{"formula": "Ga₂O₈V₃", "sg": "C2/c, monoclinic", "xc": "r2SCAN+U", "remark": "the magnetic order is undecided", "net magnetic moment [μB/atom]": 0.08}
{"formula": "wolframite InO₄Ta", "sg": "P2/c, monoclinic", "xc": "r2SCAN with the gap of HSE06, with independent particles", "highest principal long-wave refractive index": 2.09, "energy of the single oscillator that stands for its dispersion [eV]": 9.3}
{"formula": "Ga₃Sb₄V", "sg": "P4̄3m, cubic", "case": "start: r²SCAN", "xc": "spin-polarised G0W0 from r2SCAN", "margin from the conduction edge up to the lowest empty d level by G0W0 from r2SCAN [eV]": 0.08}
{"formula": "Bi₂Ge₂O₇", "sg": "P2₁/c, monoclinic", "xc": "r2SCAN", "formation energy [eV/atom]": -1.58}